DFT results

ZrCu4Ag in F-43m, No. 216, neutral Cu vacancy | DFT (r2SCAN) | total magnetic moment difference (cell with one vacancy minus perfect cell): 0.00 Bohr magnetons
Ba3Sn2(101) slab in P4/mbm, No. 127 | r²SCAN+rVV10 | surface energy γ: 0.61 J/m^2
tetragonal BaO2 in I4/mmm, P on O's site | the study of a defect (r²SCAN, along one configuration coordinate) | FWHM of the defect emission band at 300 K: 0.61 eV | defect electron-phonon coupling strength (Huang-Rhys S): 12.2
bismuth cuprate in P4/ncc, No. 130 | DFT (r2SCAN) | formation energy: -1.16 eV per atom
Ta2Se2S in P21/m, No. 11 | DFT (r2SCAN) | B0: 84 GPa
bismuthyl nitrate in Aem2, No. 39 | DFT (r2SCAN) | formation energy: -0.71 eV per atom
CuV5O12 in C2/m, No. 12 | hybrid DFT (HSE06) | calculated band-gap energy: 1.09 eV
Sc2PTe in R-3m, No. 166 | r²SCAN+rVV10 | formation energy: -1.60 eV per atom
Cd2Si2AsP3 in C2, No. 5 | hybrid DFT (HSE06) | calculated band-gap energy: 1.92 eV
Ti2Mn3Ge in P63/mmc | DFT (r2SCAN) | density: 6.51 g/cm3 | energy relative to competing phases: 59 meV per atom | energy of cohesion: 4.11 eV per atom | electronic density of states at the Fermi level N(EF): 0.58 per eV per atom
Tl4Nb4O13(111) slab in F-43m, No. 216 | DFT (r2SCAN) | surface energy γ: 0.67 J/m^2
Zn5Te4Se in P3m1, No. 156 | r²SCAN+rVV10 | formation energy: -0.57 eV per atom
La4AuTe3 in Cmmm, No. 65 | DFT (r2SCAN) | mean atomic volume: 33.5 Å³/atom
cubic LaTiO3 in Pm-3m, (210) surface | r²SCAN+rVV10 | surface energy γ: 1.60 J/m^2
Mo26Ge in Im-3m, No. 229, spin-unpolarized | DFT (r2SCAN) | mean atomic volume: 15.6 Å³/atom
α-strontium monoaluminate | r²SCAN, averaged at 300 K, over all directions | mean hole effective mass mh*: 6.99 mₑ